Co3Pt7 (C2/m) by EAM (force field) → volume 13.7 A^3/atom